DFT results

aniline adsorbed on fluorinated α-Al2O3(1-102), with 8.2 terminal F and 8.2 bridging F per nm², associative (non-dissociative) adsorption at 0.82 nm⁻²; r2SCAN+rVV10 (remark: the surface is metastable, as it has a lower form; a bond of the surface opens); d_min(N_ads-Al_surf) 1.93 angstrom; shortest N-H···F hydrogen bond length, from adsorbate H to acceptor F 1.74 angstrom; maximum change in C–N bond length upon adsorption 0.080 angstrom; maximum change in N–H bond length upon adsorption 0.020 angstrom; largest change in carbon-carbon bond length on adsorption -0.014 angstrom
HN(CH₃)₂ adsorbed on η2-CuAl(001) terminated by Al and Cu (axes b < c < a); rev-vdW-DF2; d_min(N–Al), adsorbate N to surface Al 2.08 angstrom; d_C–N of the adsorbed species 1.48 angstrom
NH₃ adsorbed on the Al/Cu-terminated (101) surface of θ-CuAl₂; rev-vdW-DF2; d_min(N–Al), adsorbate N to surface Al 2.07 angstrom; longest N-H bond length in the adsorbate 1.04 angstrom
NO adspecies on the Al termination of NiAl(100); rev-vdW-DF2; d_min(N–Al), adsorbate N to surface Al 1.90 angstrom; d_min(O–Al), adsorbate O to surface Al 1.91 angstrom; d_N–O of the adsorbed species 1.58 angstrom
Al(N(CH3)2)3 adsorbed on Al-terminated RuAl(100) precovered with 5.0 Cl per nm², in-plane cell area 1.61 nm²; rev-vdW-DF2; d_min(N–Al), adsorbate N to surface Al 2.04 angstrom; longest Al-N bond length in the adsorbate 1.96 angstrom; longest C-N bond length in the adsorbate 1.50 angstrom